Computed values

When a (100)-oriented surface of SrMg$_4$Ge$_2$ (P4$_2$/mnm) (a half-occupied layer of Sr termination above Mg) is calculated with r²SCAN, the electron work function is 3.18 eV. When Sc on Hf's site next to Ta on Hf's site in HfZrO4 (Pc) (an ordered alloy) is calculated with r²SCAN (remark: some electrons of Sc_Hf–Ta_Hf(-4) may be the host's own), the metastable (3-/4-) charge transition level above the VBM is 4.33 eV. We ran r2SCAN+rVV10 on a (101)-oriented surface of CsCd$_4$As$_3$ (P4/mmm) (a half-occupied layer of Cs termination above Cd) and found that its specific surface energy is 0.54 J m-2. When H at an interstitial site (H$_{i}$) in SbOF$_3$ (P$\bar{1}$) is calculated with r2SCAN+rVV10 with HSE06 band edges, the zero-phonon energy for hole capture at a centre of charge -1 is 3.43 eV, the relaxation energy for hole capture in charge state -1 is 1.47 eV, the average phonon energy for hole capture in charge state -1 is 44 meV, the classical NMP hole-capture barrier (initial charge state -1) is 0.65 eV, the peak photon energy emitted if hole capture by the -1 charge state is radiative is 1.96 eV and the PL FWHM (300 K, hole capture, initial charge -1) is 0.72 eV. We ran r²SCAN on a (001)-oriented surface of HfTiO$_4$ (hafnium titanate) (I4$_1$/a) (2 O termination above HfTi, from the bulk band edges) and found that its E$_{vac}$ − E$_{VBM}$ is 7.95 eV. When a (10$\bar{1}$)-oriented surface of BaGeS$_3$ (P2$_1$/c) (BaS termination above S, from the bulk band edges) is calculated with r2SCAN+rVV10, the E$_{vac}$ − E$_{CBM}$ is 2.44 eV. We ran r2SCAN+rVV10 with HSE06 band edges on substitutional N on the S site (N$_{S}$) in K$_2$ThSeS$_2$ (C2/m) (remark: further charges may be stable) and found that its no. of unpaired e⁻ (charge +2) is 1, its no. of unpaired e⁻ (charge +1) is 0.00 and its no. of unpaired e⁻ (charge -1) is 0.00. When substitutional F on the S site (F$_{S}$) in Ba$_4$SeS$_3$ (Cmmm) (Wyck. 4e, frac. coords [0.25, 0.25, 0]) is calculated with r2SCAN+rVV10 with HSE06 band edges (remark: further charges may be stable), the (+/0) charge transition level above the VBM is 2.96 eV and the (+/0) charge transition level below the CBM is 0.04 eV.